{"formula": "InP", "case": "(001) surface slab, ~14 Å thick", "xc": "PBE", "work function [eV]": 4.60}
{"formula": "ordered Ba0.5Sr0.5Si2", "sg": "I-4m2", "case": "(100)-oriented surface, 9.0 Å slab", "xc": "vdW-DF-cx", "work function [eV]": 2.56}
{"formula": "TlCu2Se2", "sg": "I4/mmm", "case": "(101)-oriented surface, 3.7 Å slab", "xc": "PBEsol", "work function [eV]": 5.20}
{"formula": "ScInN2", "sg": "P4/mmm", "case": "(110) surface, 6.8 Å film", "xc": "PBE", "work function [eV]": 3.66}
{"formula": "NbLuSe6", "sg": "Pm", "case": "2D form, number of layers: 1", "xc": "WC", "remark": "doubtful", "work function [eV]": 5.42}
{"formula": "V3B4", "sg": "Immm", "case": "(100)-oriented surface, 7.4 Å slab", "xc": "PBEsol", "work function [eV]": 4.64}
{"formula": "PdCo", "case": "(11-20) surface slab, t ≈ 8 Å, outermost Pd atoms replaced with Fe", "xc": "PBEsol", "work function [eV]": 4.15}
{"formula": "MoTi", "case": "(010) surface slab, ~12 Å slab cut parallel to {110} of the cubic parent structure, with Ni occupying the outermost Ti sites", "xc": "optB88-vdW", "work function [eV]": 4.02}
{"formula": "LuNi2Ge2", "sg": "I4/mmm", "case": "(100) surface, 6.0 Å film", "xc": "r2SCAN", "work function [eV]": 4.43}
{"formula": "Ti3AlN4", "sg": "P3m1", "case": "(11-20) surface, 8.0 Å film", "xc": "rev-vdW-DF2", "work function [eV]": 3.71}
{"formula": "γ-CuTi", "case": "(101)-oriented surface, 8.3 Å slab", "xc": "PBEsol", "work function [eV]": 4.35}
{"formula": "PtIrMn2", "sg": "C2/m", "case": "(001)-oriented surface, 4.3 Å slab", "xc": "PBE", "remark": "not the ground state", "work function [eV]": 4.74}